{"compound": "orthorhombic MoN (molybdenum mononitride)", "space_group": "Pnma", "system": "hydrogen hopping between interstitial positions", "method": "PBEsol on rescaled r²SCAN geometries", "remark": "not checked against measurements", "energy barrier to diffusion parallel to the (100) plane uncorrected for zero-point vibrations [eV]": 1.01, "Em in the (100) plane (incl. r2SCAN ZPE) [eV]": 1.05}
{"compound": "orthorhombic NiSi (nickel monosilicide)", "space_group": "Pnma", "system": "sulfur hopping between interstitial positions, stable configuration: substitutional S on the Ni sublattice plus the ejected Ni atom", "method": "r²SCAN", "remark": "not checked against measurements; the small cell strains the saddle, raising its energy; the barrier within one plane is at rougher settings; an unconverged hop may be higher; a lower path may have been missed", "energy barrier to diffusion parallel to the (100) plane uncorrected for zero-point vibrations [eV]": 1.49, "(100) in-plane migration barrier with zero-point correction [eV]": 1.48}